First-principles data

Calculations on interstitial O at the (101) twin boundary in MnP-type NiSi (0.99 solute atoms per nm²) with r²SCAN (remark: not checked against measurements; a lower structure may exist) yield a lowest segregation energy relative to the same kind of site in bulk NiSi (negative if bound) of -1.32 eV.